DFT results

r2SCAN+U gives Ga2TiF8 [C2/m] an electron density of states mass of 20 m_e, an effective density of conduction states at 300 K of 2.3e+21 per cm³, a distance to the next conduction band of 0.00 eV, a hole mass of 1.5 m_e, a hole density of states mass of 2.6 m_e and an effective density of valence states at 300 K of 1.1e+20 per cm³.

r2SCAN+U+rVV10 gives monoclinic CsMgTiI6 [C2, No. 5] an electron density of states mass of 5.5 m_e, an effective density of conduction states at 300 K of 3.3e+20 per cm³, a distance to the next conduction band of its spin of 0.08 eV, a distance to the conduction bottom of the other spin of 0.70 eV, a hole mass of 5.8 m_e and a hole density of states mass of 4.9 m_e.

r²SCAN gives Li2ZrF6 [C2/c] an electron density of states mass of 14 m_e, an effective density of conduction states at 300 K of 1.3e+21 per cm³, a distance to the next conduction band of 0.10 eV, a hole mass of 7.0 m_e, a hole density of states mass of 9.0 m_e and an effective density of valence states at 300 K of 6.8e+20 per cm³.

r²SCAN predicts that KZnP [P63/mmc] has an electron density of states mass of 0.49 m_e, an effective density of conduction states at 300 K of 8.5e+18 per cm³, a distance to the next conduction band of 0.74 eV, a hole mass of 0.45 m_e, a hole density of states mass of 1.3 m_e and an effective density of valence states at 300 K of 3.6e+19 per cm³.

r2SCAN+U predicts that Na3Fe(SO4)3 [R-3] has an electron density of states mass of 25 m_e, an effective density of conduction states at 300 K of 3.2e+21 per cm³, a distance to the next conduction band of its spin of 0.00 eV, a distance to the conduction bottom of the other spin of 0.44 eV, a hole density of states mass of 17 m_e and an effective density of valence states at 300 K of 1.8e+21 per cm³.

r2SCAN+rVV10 gives NaLi2InBr6 [R3] an electron density of states mass of 0.66 m_e, an effective density of conduction states at 300 K of 1.3e+19 per cm³, a distance to the next conduction band of 3.03 eV, a hole mass of 4.1 m_e, a hole density of states mass of 9.8 m_e and an effective density of valence states at 300 K of 7.7e+20 per cm³.

r2SCAN+rVV10 predicts that monoclinic C13H13N3O2 [P21, No. 4] has an electron density of states mass of 2.8 m_e, an effective density of conduction states at 300 K of 1.2e+20 per cm³, a distance to the next conduction band of 0.09 eV, a hole mass of 24 m_e, a hole density of states mass of 14 m_e and an effective density of valence states at 300 K of 1.3e+21 per cm³.

r2SCAN+rVV10 predicts that Rb2TcBrCl5 [I4mm] has an electron density of states mass of 3.5 m_e, an effective density of conduction states at 300 K of 1.7e+20 per cm³, a distance to the next conduction band of its spin of 0.07 eV, a hole mass of 2.7 m_e, a hole density of states mass of 3.9 m_e and an effective density of valence states at 300 K of 1.9e+20 per cm³.

r²SCAN gives cubic TlPt3O4 [Fm-3m, No. 225] an electron density of states mass of 2.7 m_e, an effective density of conduction states at 300 K of 1.1e+20 per cm³, a distance to the next conduction band of 0.01 eV, a hole mass of 1.6 m_e, a hole density of states mass of 4.2 m_e and an effective density of valence states at 300 K of 2.2e+20 per cm³.

r²SCAN predicts that trigonal zinc sulfide [P3m1, No. 156] has an electron density of states mass of 0.20 m_e, an effective density of conduction states at 300 K of 2.3e+18 per cm³, a distance to the next conduction band of 0.02 eV, a hole mass of 1.3 m_e, a hole density of states mass of 2.0 m_e and an effective density of valence states at 300 K of 7.4e+19 per cm³. Experimentally, ZnS (wurtzite, P63mc) has a hole mass of 0.6 m_e.

r2SCAN+U gives tetragonal Ca2CrF6 [P42/mnm, No. 136] an electron density of states mass of 2.3 m_e, an effective density of conduction states at 300 K of 8.8e+19 per cm³, a distance to the next conduction band of its spin of 0.00 eV, a distance to the conduction bottom of the other spin of 0.78 eV, a hole density of states mass of 30 m_e and an effective density of valence states at 300 K of 4.1e+21 per cm³.

r2SCAN+U gives monoclinic LaCeBr5 [P21/m, No. 11] an electron density of states mass of 11 m_e, an effective density of conduction states at 300 K of 9.4e+20 per cm³, a distance to the next conduction band of its spin of 0.00 eV, a distance to the conduction bottom of the other spin of 0.08 eV, a hole mass of 4.2 m_e and a hole density of states mass of 3.0 m_e.